First-principles data

With PBEsol, we obtain for the band of the rock of CH3 bonded to N (mixed with the rock of CH3 bonded to C; the higher in wavenumber of 2 such; 2 modes per cell) at the reacting site before the step O-H* + (O)2Hf(NEtMe)2* → (O)3Hf(NEtMe)* + HNEtMe (earlier: Hf(NEtMe)4 binds at O-H and loses NEtMe as HNEtMe, then the grafted group loses NEtMe as HNEtMe to another O-H) on a-SiO₂ with 4.1 surface OH sites per nm² (1.5 nm² cell) (remark: such values missed their lab check in r2SCAN+rVV10; one small patch, and a learned potential made the glass) a harmonic wavenumber (intensity-weighted mean) of 1197 cm-1.